First-principles data

Task: estimate the HSE06-D3(BJ)//r2SCAN+rVV10 result for bis(acetylacetonato)dicarbonylruthenium adsorbed on a full inhibitor layer of (dimethylamino)trimethylsilane (bound by SiMe3(NMe2) + H* → SiC3H9* + C2H7N; 2.8 per nm²), less one molecule per cell, on OH-terminated amorphous SiO2 (4.1 OH nm⁻²) (1.45 nm² cell) (remark: not checked against measurements; crowded by its periodic images; one patch of a glass that a learned potential made; the slab has a lower form).
Answer: molecular adsorption energy, E(surface + molecule) − E(surface) − E(molecule) -0.78 eV